First-principles data

Within HISS, substitutional titanium (Ti_Zn) with additional hydrogen near the a-Al2O3/a-InGaZn4O7 heterointerface (2.3 Å into the a-InGaZn4O7 from interface 1) (remark: one site in one model; the glass itself may hold the carrier; includes a wider rearrangement of the stack; a lower state of another sort isn't counted; the same calculation in HSE06 missed its lab check) is found to have a transition level above valence band of amorphous InGaZn4O7 (+3/+1) of 3.06 eV.